Computed values

a-Al2O3 with a surface OH coverage of 7.2 per nm², reaction [C2H3O2]* + Mo(cht)(CO)3 → [C2H3O2]Mo(cht)(CO)2* + CO (Mo(cht)(CO)3 = tricarbonyl(cycloheptatriene)molybdenum) at a full inhibitor layer of acetic acid (bound by AcOH + OH* → C2H3O2* + H2O; 5.4 per nm²), A = 1.11 nm² per cell
functional: HSE06-D3(BJ)//r2SCAN+rVV10
remark: not checked against measurements; an unconfirmed saddle; one patch of a glass that a learned potential made; the reference layer relaxed to a lower form; the slab has a lower form
transition-state energy (relative to the separated reactants): 1.04 eV
activation barrier (from the adsorbed state): 1.76 eV

a-SiO2 with a surface OH coverage of 4.1 per nm², reaction O-[C5H13O2Si]* + MoO2Cl2 → O-MoOCl2(O[C5H13O2Si])* at a full inhibitor layer of trimethoxy(propyl)silane (bound by Si(nPr)(OMe)3 + H* → SiC5H13O2* + CH4O; 2.8 per nm²), less one molecule per cell,, A = 1.45 nm² per cell
functional: HSE06-D3(BJ)//r2SCAN+rVV10
remark: not checked against measurements; from a constrained structure, not a true saddle; one patch of a glass that a learned potential made; the slab has a lower form; the true top may be higher
transition-state energy (relative to the separated reactants): 0.55 eV
activation barrier (from the adsorbed state): 1.44 eV